First-principles data

rev-vdW-DF2 run on orthorhombic Cu2BaSi in Pmmn finished: volume = 21.4 Å3/atom
MS1 run on Nb3CrAl2C2 in P3m1, neutral C vacancy (next to 6 Nb), 32-atom cell, from the pure elements (remark: doubtful: it includes the strain energy of another functional's geometry) finished: defect formation enthalpy ΔH_f = 2.08 eV
r2SCAN run on monoclinic NiPd in C2/m, (001)-oriented surface, thickness t = 13.0 Å finished: density of states within about 0.2 eV of the Fermi energy = 0.978 states/eV per atom, DOS spin polarization near E_F = -74.91 %, highest spin magnetic moment among all atomic sites = 0.958 μ_B
LDA run on monoclinic Cd2MgSe3 in C2/m, (100)-oriented surface, thickness t = 11.8 Å finished: ionization potential = 5.22 eV
r2SCAN run on monoclinic HgCd2Te3 in C2, vanadium on the Cd site, 12.5% V substitution finished: net μ_spin per cell = 3.002 μ_B, highest spin magnetic moment among all atomic sites = 2.558 μ_B
LDA run on tetragonal AlIn2Zr in I4/mmm, (100)-oriented surface, thickness t = 10.3 Å finished: E_vac − E_F = 4.12 eV
HSE12 run on chalcopyrite zinc tin diarsenide, Ti on the Sn site (Ti_Sn), 25% Ti substitution finished: theoretical maximum bandgap in the neighbourhood of the Fermi energy = 1.460 eV, theoretical E_LUMO − E_HOMO = 1.460 eV; vs experiment: undoped ZnSnAs2 (I-42d): band gap = 0.73 eV
r2SCAN run on triclinic Cu4Ag4Pt5Ru in P1 finished: volume = 14.7 Å3/atom
r2SCAN run on monoclinic NiNb2As in P21/m finished: volume = 15.4 Å3/atom
r2SCAN+rVV10 run on cubic Rh3HfB in Pm-3m, neutral B-site vacancy (V_B), 35-atom host supercell, chemical potentials taken from the elemental phases finished: defect formation enthalpy ΔH_f = -0.10 eV
HSE06 run on orthorhombic Cs2As2P in Fmmm finished: volume = 39.8 Å3/atom
r2SCAN-L run on tetragonal Al4AuSc5 in P4/mmm, neutral Sc-site vacancy (V_Sc) (site 2 of 3), 40-site supercell finished: density of states within about 0.4 eV of the Fermi energy = 0.638 states/eV per atom
PBEsol run on tetragonal Pt3RhSr2Si4 in P-4m2 finished: a-axis lattice constant = 4.182 Å, cell parameter along the c axis = 10.10 Å
PBEsol+D3(BJ) run on monoclinic AlInTe3 in Cc, (010)-oriented surface, thickness t = 19.3 Å finished: ionization potential = 4.87 eV
PBEsol run on Cu11Ga3 in Pm, In substituting for Ga (site 1 of 2), 1 in 6 finished: density of states within about 0.4 eV of the Fermi energy = 0.300 states/eV per atom
PBEsol run on AlLa2Si, thin (110)-oriented layer, thickness: approx. 10 Å, indexing: ordered cell, substitution: Ce for outermost La finished: magnetic moment per atom = 0.08 μ_B/atom
HSE06 run on orthorhombic InCu3Au in Imma, (001)-oriented surface, thickness t = 6.4 Å finished: theoretical bandgap energy = 0.00 eV
r2SCAN+D3(BJ) run on CsNaPH in P3m1 (remark: doubtful: it includes the strain energy of another functional's geometry) finished: enthalpy of formation = -0.46 eV atom⁻¹
r2SCAN run on orthorhombic AuPt3 in Pmmm, (110)-oriented surface, thickness t = 6.9 Å finished: E_vac − E_F = 5.64 eV
vdW-DF2 run on Pt3Ag5 in R-3m, neutral Pt vacancy, 32-atom cell, Pt-rich (remark: doubtful: it includes the strain energy of another functional's geometry) finished: defect formation enthalpy ΔH_f = 0.31 eV
HISS run on trigonal Al3Rh2 in P-3m1 finished: density of states within about 0.2 eV of the Fermi energy = 0.475 states/eV per atom
r2SCAN run on monoclinic ordered Cs0.5Rb0.5InO in Cm, (010)-oriented surface, thickness t = 7.1 Å (remark: doubtful: the cells may differ in a second way, such as a distortion that only some of them made, so their differences needn't come from the stated change) finished: conduction band minimum below the vacuum level = 2.06 eV
HSE06 run on hexagonal Ir6CrTi in P-6m2, neutral Cr-on-Ir antisite defect (Cr_Ir) (site 1 of 2), 24-site supercell finished: DOS spin polarization near E_F = 20.87 %, highest spin magnetic moment among all atomic sites = 3.106 μ_B
r2SCAN run on hexagonal SnTi4N2O in P-6m2, (11-20)-oriented surface, thickness t = 7.6 Å finished: density of states within about 0.2 eV of the Fermi energy = 0.569 states/eV per atom